Calculated properties

With optPBE-vdW, we obtain for a neutral Hf-site vacancy (site 1 of 2) in tetragonal Hf₃Si in I4/mmm (cell size N_atoms = 36) a mean density of states in a window of roughly ±0.4 eV centred on EF of 0.857 states/eV per atom.
Calculations on a (112̄0) slab of rhombohedral CTaTiZn in R3m (d_slab = 9.2 Å) with r2SCAN+SOC yield a mean density of states in a window of roughly ±0.2 eV centred on EF of 0.536 states/eV per atom.
With DFT-PBEsol, we obtain for monoclinic Bi₂F₈Fe in C2/m an arithmetic mean of the Voigt and Reuss shear moduli of 25.82 GPa, a Hill-averaged Young's modulus of 69.35 GPa, a largest on-site spin moment of 3.427 μB, a νH of 0.343, a polycrystalline longitudinal sound velocity of 4.060 km/s and a transverse acoustic velocity vT in polycrystalline form of 1.986 km/s.
With HISS, we obtain for a 2D form of trigonal SSeSnZn in P3m1 (number of layers: 1) (remark: doubtful) an effective mass of electrons of 0.57 m_e.
With DFT-PBEsol, we obtain for a (110) slab of tetragonal AgRh₂Y₃ in P4/mmm (d_slab = 9.6 Å) a mean density of states in a window of roughly ±0.2 eV centred on EF of 0.625 states/eV per atom.
With DFT (r2SCAN), we obtain for the (100) surface of W2RuNi in I4/mmm (5.7 Å film) a mean NN distance of 2.616 Å, a slab thickness between the outermost nuclei of 3.694 Å and a min. internuclear distance of 2.589 Å.
Calculations on a (112̄0) slab of trigonal Al₆CoCu₂Rh in P3m1 (d_slab = 4.1 Å) with DFT (r2SCAN) yield a calculated VBM–CBM gap of 0.00 eV.
Calculations on orthorhombic HfIr₂Sn₂Zr in Pmn2₁ with MS-PBEl (remark: doubtful: it includes the strain energy of another functional's geometry) yield a ΔH_mix relative to HfIrSn (Pnma) and ZrIrSn (Pnma) of 0.677 meV/atom.
With MACE-MPA-0 (machine-learned potential), we obtain for Ba2Sr3Ca4 in C2/m a volume per atom of 51.1 Å3/atom.
Calculations on a (010) slab of monoclinic HgSe₂Zn in Cm (d_slab = 6.2 Å) with DFT (r2SCAN) yield an electron affinity χ of 4.22 eV.
Calculations on Nb2MoVS8 in P-6m2 with vdW-DF-cx yield a mean density of states in a window of roughly ±0.4 eV centred on EF of 0.511 states/eV per atom, a spin polarization near the Fermi level of -3.85 % and a largest on-site spin moment of 0.740 μB.
With DFT-PBEsol, we obtain for monoclinic AgF₈La₂ in C2/m a mean density of states in a window of roughly ±0.4 eV centred on EF of 0.245 states/eV per atom, an arithmetic mean of the Voigt and Reuss shear moduli of 18.94 GPa, a Hill-averaged Young's modulus of 48.48 GPa, a νH of 0.280, a polycrystalline longitudinal sound velocity of 3.571 km/s and a transverse acoustic velocity vT in polycrystalline form of 1.974 km/s.
Calculations on O substituting for F in NiRhF6 in R-3 (16.7% O) with optB88-vdW (remark: doubtful: a missing or small moment may come from starting with too little spin, or none) yield a total spin moment ms of the cell of 2 μB.
Calculations on Sb replacing Co in CaF2-type cobalt disilicide (sublattice concentration 1/8) with r2SCAN+rVV10 yield a mean density of states in a window of roughly ±0.4 eV centred on EF of 0.204 states/eV per atom.
Calculations on Pb replacing Li (site 1 of 2) in rhombohedral F₆Li₂MgMn in R3 (sublattice concentration 1/8) with PBEsol+DMFT yield a largest persistent d-electron local moment in the paramagnet of 4.918 μB and a largest equal-time local magnetic moment of any d shell of 4.926 μB.
Calculations on monoclinic Al₃In₂N₈Y₃ in P2/m with MACE-MPA-0 (machine-learned potential) yield a formation enthalpy of -0.87 eV/atom.
Calculations on a (010) slab of monoclinic Pd₅Sn in C2/m (d_slab = 8.0 Å) with PET-MAD-S 1.6 (machine-learned potential) yield a surface energy γ of 1.55 J/m².
With DFT (r2SCAN), we obtain for CsKPt2O4 in Amm2 a formation enthalpy of -1.02 eV/atom.
Calculations on a (100) slab of monoclinic AgCoY₄ in C2/c (d_slab = 12.2 Å) with DFT-PBEsol yield a mean NN distance of 2.740 Å, a slab thickness between the outermost nuclei of 10.63 Å and a min. internuclear distance of 2.576 Å.
Calculations on a (010) slab of MnP-type tungsten monophosphide in Pnma (d_slab = 4.8 Å) with PET-OMat-S (machine-learned potential) yield a surface energy γ of 1.90 J/m².
Calculations on Zn replacing Pd in tetragonal AgPd₂Sr₂ in P4/mbm (sublattice concentration 1/12) with DFT (r2SCAN) yield a lattice constant a of 7.637 Å, a length of lattice vector c of 4.277 Å, an avg. dopant–NN distance (9 neighbors) of 3.082 Å and a relative variation of the volume per atom of 1.006 %.
With HSE06+D3, we obtain for a 2D form of monoclinic I₆MgPb₂ in C2/m (number of layers: 1) a cleavage energy Ecl of 0.12 J/m².
With BEEF-vdW, we obtain for Nb replacing Fe in tetragonal FeGa₃ (iron trigallide) in P4₂/mnm (sublattice concentration 1/8) (remark: doubtful: the moment doesn't fit the electron count, so bands are partly filled on this k-mesh) a total spin moment ms of the cell of 0.799 μB and a largest on-site spin moment of 0.519 μB.
Calculations on monoclinic S₃SeTaW in Cm with r2SCAN+D3(BJ) yield a lattice constant a of 12.52 Å, a lattice constant b of 3.282 Å, a length of lattice vector c of 5.691 Å and a β angle of the conventional unit cell of 98.77 deg.